DFT results

| compound | symmetry | case | theory | remark | result |
|---|---|---|---|---|---|
| C | Fd-3m | Au on C's site, charge +2, spin 1/2, about C3v symmetry, nucleus: C with 4 C at 1.52 to 1.54 Å, 5.46 Å from the atom with the most spin, mean of 3 alike | HSE | - | ¹³C Fermi contact term a 8.04 MHz; ¹³C anisotropic hyperfine parameter b (A∥ = a + 2b) 1.33 MHz; Voronoi atomic spin population ρ 0.009 electrons; atomic s spin population ρs (PAW sphere) 0.001 electrons; site-projected net spin of p character (PAW sphere) 0.006 electrons |
| 4H-SiC | P63mc | Cl on C's site next to P on C's site, 4H polytype, charge -1, spin 1/2, on the hexagonal site of C and the quasi-cubic site of C, about C1 symmetry, nucleus: C with 4 Si at 1.86 to 1.89 Å, 4.42 Å from the atom with the most spin | DD-PBE0 on HSE06 geometries | probably depends on the cell's size | ¹³C Fermi contact term a 24.0 MHz; ¹³C anisotropic hyperfine parameter b (A∥ = a + 2b) 0.76 MHz; Voronoi atomic spin population ρ 0.011 electrons |